r2SCAN meta-GGA predicts that NiTc2Hf3 in No. 123 has a shear modulus of 81 GPa and a Young's modulus (Y) of 211 GPa.